Simulation summary

According to r2SCAN+rVV10, a surface Hf atom (bonded to 6 O, and to Co of the adsorbate; 1.1 Å below the adsorbate-free surface's top heavy atom) beside intact adsorbed CoCp(CO)2 on clean monoclinic HfO$_2$(-111) surface (at a coverage of 0.76/nm²) has a min. Hf-O bond distance of 2.05 Å, a largest bond length d(Hf–O) of 2.26 Å and a distance from surface Hf to the bonded Co atom of the adsorbate of 3.35 Å.
At the RPBE//rev-vdW-DF2 level, the reaction Ni(CH2CHCH2)(Cp)* → Ni(CH2CHCH2)* + (Cp)* on Al/Ni-terminated NiAl(110) precovered with 2.1 CH3CH(CH2)CH3 per nm² (slab area 0.94 × 10⁻¹⁴ cm² per cell) (remark: DFT didn't follow the whole path; the clean surface's value is doubtful; it binds differently on the clean surface) shows a TS energy shift, covered minus clean surface, gas-referenced of 0.06 eV.